K3Ag2MnF9 [P4/mmm] was studied in DFT-r2SCAN, where its highest spin moment of any atom equals 4.290 μ_B.
Within DFT-r2SCAN, Hf2TiVO8 [Pm] is found to have a highest spin moment of any atom of 0.976 μ_B.